## MgHgZn4Te6 [P3m1]
r²SCAN+SOC results
formation energy: -0.56 eV/atom

## NiTeS2 [R-3m]
DFT-PBEsol results
formation energy: -0.23 eV/atom